Formula, System, Method, Remark, Result
hydroxylated monoclinic HfO₂(1̄11) slab carrying 2.3 bridging and 2.3 terminal OH groups per square nanometer, "band of the rock of CH2 bonded to C and S (mixed with the rock of CH3 bonded to C; one mode per cell) at the reacting site after the step OH* + EtSH → SEt* + H2O, 1.3 nm² per periodic cell", r²SCAN+rVV10, not checked against measurements; the product may have lower forms, absolute IR intensity A per cell (E-field perpendicular to the surface) 2.9 km/mol
otherwise H-saturated Si(111) surface, "band of the bend of SiH bonded to two Cl and Si (2 modes per cell) at the reacting site after the step SiH2Cl2(g) → SiHCl2* + H* (at two neighbouring top atoms (bare Si and bare Si)), 1.2 nm² per periodic cell", PBEsol, "not checked against measurements; the product may have lower forms; rough, from few k-points", in-plane infrared intensity I_x + I_y per cell 84 km/mol
"Ge(100)-(2×1) with 0.5 ML OH and 0.5 ML H (one of each on every dimer, OH all on one side of the row)", "band of the N-C stretch of CH3 bonded to N (mixed with the C-C stretch of CH3 bonded to C; skeletal bend at Hf bonded to three N and O; the lower in wavenumber of 2 such; one mode per cell) at the reacting site after the step O-H* + Hf(NEtMe)4 → O-Hf(NEtMe)3* + HNEtMe, 1.3 nm² per periodic cell", PBEsol, "not checked against measurements; the product may have lower forms; rough, from few k-points", in-plane infrared intensity I_x + I_y per cell 59 km/mol
β-Si₃N₄(0001) surface terminated with 6.0 NH₂ and 6.0 NH per nm², "band of the bend of NH bonded to two Si (mixed with the Si-N stretch of NH2 bonded to Si; the 3rd highest in wavenumber of 3 such; one mode per cell) at the reacting site after the step N-H* + SiMe2(NMe2)2 → N-SiMe2(NMe2)* + HNMe2, 1.5 nm² per periodic cell", r²SCAN+rVV10, not checked against measurements; the product may have lower forms, absolute IR intensity A per cell (E-field perpendicular to the surface) 2.3 km/mol